cristobalite-like GeSe2 [I-42d], interstitial Ti
functional: r²SCAN+rVV10
remark: a lower state may be missing; the spin is unsure
local magnetic moment on the Ti atom in charge state +3, within its PAW sphere: 0.90 Bohr magnetons
local magnetic moment on the Ti atom in charge state +2, within its PAW sphere: 1.43 Bohr magnetons
local magnetic moment on the Ti atom in charge state 0, within its PAW sphere: 1.39 Bohr magnetons
local magnetic moment on the Ti atom in charge state -1, within its PAW sphere: 0.85 Bohr magnetons
local magnetic moment on the Ti atom in charge state -3, within its PAW sphere: 0.71 Bohr magnetons